First-principles data

monoclinic ZrO2 (space group P21/c), Ca on Zr's site next to interstitial H, in its lowest form at each charge by r²SCAN (remark: the pair may not be bound; not checked against measurements) -> relaxation volume (charge state -3, electron reservoir at the VBM) 14.3 Å^3, defect relaxation volume in charge state -3 at EF = E_CBM 14.0 Å^3, sensitivity of the defect formation energy to biaxial tensile strain in the (001) plane, charge state -3, electron chemical potential at the VBM -239 meV/%, formation energy strain slope, uniaxial tension ∥ [100], q = -3, EF − E_VBM = 0 -181 meV/%
4H-SiC (space group P63mc), carbon interstitial neighboring phosphorus replacing silicon (C_i–P_Si), in its lowest form at each charge by HSE (remark: not checked against measurements) -> Ω_rel at q = 0 9.6 Å^3, slope of the defect formation energy versus biaxial strain in the (001) plane (tensile positive) for charge state 0 -364 meV/%, dE_f/dε for uniaxial stress ∥ [100] (ε > 0 in tension, q = 0, min. over orientations) -228 meV/%, strain sensitivity of the defect formation energy under [100] uniaxial tensile stress, signed maximum over orientations (q = 0) 24 meV/%
Nb (space group Im-3m), substitutional hafnium atom (Hf_Nb) by r²SCAN (remark: the same calculation in PBEsol missed its lab check) -> relaxation volume 3.7 Å^3, biaxial strain coefficient of the formation energy, (110) plane, tensile strain positive -19 meV/%, slope of defect formation energy vs. axial tensile strain, uniaxial stress in the [100] direction -12 meV/%
Ru (space group P63/mmc), argon interstitial migration, at the highest saddle for diffusion in three dimensions, Ar next to 5 Ru by r²SCAN (remark: rough, from a coarse k-mesh) -> relaxation volume 24.6 Å^3
rutile SnO2 (space group P42/mnm), zinc replacing tin neighboring aluminum replacing tin (Zn_Sn–Al_Sn), in its lowest form at each charge by DD-r2SCAN (remark: not checked against measurements) -> relaxation volume (charge state -2, electron reservoir at the VBM) -4.5 Å^3, defect relaxation volume in charge state -2 at EF = E_CBM -21.7 Å^3
wurtzite ZnO (space group P63mc), Ag on Zn's site next to Li on Zn's site, in its lowest form at each charge by DD-r2SCAN (remark: not checked against measurements) -> relaxation volume (charge state -1, electron reservoir at the VBM) 2.4 Å^3, defect relaxation volume in charge state -1 at EF = E_CBM -0.1 Å^3, sensitivity of the defect formation energy to biaxial tensile strain in the (001) plane, charge state -1, electron chemical potential at the VBM -3 meV/%, rate of change of the formation energy with uniaxial-stress tensile strain along [100], q = -1, Fermi energy at the valence band edge, lowest value over orientations -3 meV/%, maximum strain derivative of the defect formation energy over orientations, uniaxial tension along [100], charge state -1, Fermi level at the VBM 1 meV/%
monoclinic HfO2, fluorine replacing oxygen neighboring barium replacing hafnium (F_O–Ba_Hf), in its lowest form at each charge by DD-r2SCAN (remark: not checked against measurements) -> relaxation volume (charge state -3, electron reservoir at the VBM) 22.7 Å^3, defect relaxation volume in charge state -3 at EF = E_CBM 19.0 Å^3, sensitivity of the defect formation energy to biaxial tensile strain in the (001) plane, charge state -3, electron chemical potential at the VBM -344 meV/%, formation energy strain slope, uniaxial tension ∥ [100], q = -3, EF − E_VBM = 0 -188 meV/%
sphalerite (ZnS), interstitial bromine atom (Br_i), in the lowest form on its migration path by HSE (remark: not checked against measurements) -> relaxation volume (charge state +1, electron reservoir at the VBM) 35.0 Å^3, defect relaxation volume in charge state +1 at EF = E_CBM 45.2 Å^3
HfZrO4 (space group Pc), Al on Zr's site next to F on O's site, an ordered alloy, in its lowest form at each charge by DD-r2SCAN (remark: not checked against measurements) -> relaxation volume (charge state -2, electron reservoir at the VBM) 2.5 Å^3, defect relaxation volume in charge state -2 at EF = E_CBM -1.8 Å^3, sensitivity of the defect formation energy to biaxial tensile strain in the (001) plane, charge state -2, electron chemical potential at the VBM -1 meV/%, formation energy strain slope, uniaxial tension ∥ [100], q = -2, EF − E_VBM = 0 16 meV/%
diamond-cubic Ge (space group Fd-3m), substitutional indium atom neighboring a substitutional bismuth atom (In_Ge–Bi_Ge), in its lowest form at each charge by r²SCAN -> Ω_rel at q = 0 27.2 Å^3, slope of the defect formation energy versus biaxial strain in the (001) plane (tensile positive) for charge state 0 -159 meV/%, dE_f/dε for uniaxial stress ∥ [110] (ε > 0 in tension, q = 0, min. over orientations) -82 meV/%, strain sensitivity of the defect formation energy under [110] uniaxial tensile stress, signed maximum over orientations (q = 0) -73 meV/%
sphalerite-type CdTe, tungsten replacing cadmium (W_Cd), in its lowest form at each charge by DD-r2SCAN (remark: not checked against measurements) -> relaxation volume (charge state +1, electron reservoir at the VBM) -2.7 Å^3, defect relaxation volume in charge state +1 at EF = E_CBM 10.7 Å^3, sensitivity of the defect formation energy to biaxial tensile strain in the (001) plane, charge state +1, electron chemical potential at the VBM 5 meV/%, rate of change of the formation energy with uniaxial-stress tensile strain along [110], q = +1, Fermi energy at the valence band edge, lowest value over orientations -9 meV/%, maximum strain derivative of the defect formation energy over orientations, uniaxial tension along [110], charge state +1, Fermi level at the VBM 14 meV/%
cubic diamond (C), vacancy neighboring a substitutional tin atom (V_C–Sn_C), in its lowest form at each charge by r²SCAN -> Ω_rel at q = 0 10.5 Å^3, slope of the defect formation energy versus biaxial strain in the (001) plane (tensile positive) for charge state 0 -529 meV/%, dE_f/dε for uniaxial stress ∥ [110] (ε > 0 in tension, q = 0, min. over orientations) -401 meV/%, strain sensitivity of the defect formation energy under [110] uniaxial tensile stress, signed maximum over orientations (q = 0) -121 meV/%